Simulation summary

Q: What does PBEsol+D3(BJ) give for NaAg4I5 [I4/mmm]?
A: The mean electron mass is 0.41 m_e.

Task: estimate the rev-vdW-DF2 result for NaZn2AlTe4 [I-42m].
Answer: volume 32 Å³/atom

Q: What does GGA-PBEsol give for tetragonal lanthanum copper gallium antimonide La<sub>2</sub>CuGaSb [P4/mmm, tetragonal]?
A: The energy of formation is -0.4 eV/atom.

Q: What does GGA-PBEsol give for trigonal lanthanum copper sulfide LaCuS<sub>2</sub> [P3m1, trigonal]?
A: The lowest optical phonon at the zone centre (negative if imaginary) is 73.22 cm⁻¹.